{"compound": "LiScS2", "space_group": "R-3m", "method": "a calculation of effective masses (r²SCAN on HSE06's structure, without spin-orbit coupling)", "mean hole mass [mₑ]": 0.77, "density-of-states mass of the electrons [mₑ]": 1.61, "electron mass in the lightest direction [mₑ]": 0.55, "electron mass in the heaviest direction [mₑ]": 0.79, "electrons' distance to the next band at their edge [eV]": 2.09, "density-of-states mass of the holes [mₑ]": 2.03}
{"compound": "K2NiF4-type strontium orthostannate", "space_group": "I4/mmm", "method": "r²SCAN, averaged at 300 K", "mean hole mass [mₑ]": 1.63}